Calculated properties

[DFT (PBEsol)] CaMgTeSO8 [P3m1, trigonal] (remark: doubtful): directional harmonic mean hole mass ⟨1/mh*⟩⁻¹ = 3.508 m0
[DFT (r2SCAN)] ordered Hf0.6Ti0.4S2 [C2/m, monoclinic]: directional harmonic mean hole mass ⟨1/mh*⟩⁻¹ = 0.695 m0
[DFT-LDA] ordered Sc0.4In0.2Ga0.4N [C2/m, monoclinic] (remark: doubtful): directional harmonic mean hole mass ⟨1/mh*⟩⁻¹ = 0.657 m0
[DFT (r2SCAN)] Ca2YAgSe4 [P2/m, monoclinic]: directional harmonic mean hole mass ⟨1/mh*⟩⁻¹ = 0.571 m0, Voigt–Reuss–Hill shear modulus = 29.47 GPa, E_VRH = 75.68 GPa, Poisson's ratio (Voigt–Reuss–Hill average) = 0.284, isotropic aggregate VP = 4.469 km s⁻¹, transverse elastic wave velocity in the polycrystal = 2.455 km s⁻¹